{"compound": "ordered In₀.₂₅Ga₀.₇₅P₀.₅As₀.₅", "space_group": "P3m1, No. 156", "method": "GFN1-xTB (tight binding)", "remark": "without LO-TO splitting", "maximum zone-center phonon frequency (no LO-TO splitting) [cm-1]": 352}